Computed values

When the Ni_Ru-O_i pair in ruthenium (space group P63/mmc) (96-site supercell, pair distance 1.75 Å, no shared host neighbors, O coordinated to 3 Ru) is calculated with RPBE on rescaled r²SCAN geometries (remark: not checked against measurements), the pair binding energy (positive when binding is favorable) is 0.620 eV. We ran r²SCAN on the Ta_Nb-O_i pair in niobium (space group Im-3m) (cell with 108 lattice sites, defect–defect distance 2.04 Å, 4 bridging host atoms, O 5-fold coordinated to Nb) (remark: not checked against measurements) and found that its pair binding energy (positive when binding is favorable) is -0.030 eV.